{"formula": "low-density a-InGaZnO₄ (ρ = 5.24 g/cm³)", "case": "O atom (bonded to 3 In and 1 Zn at 2.04 to 2.24 Å), defect-free, quenched sample 6", "xc": "LAK on r2SCAN geometries", "remark": "such values missed their lab check; a learned potential made the glass", "quadrupole coupling C_Q of ¹⁷O [MHz]": 1.99}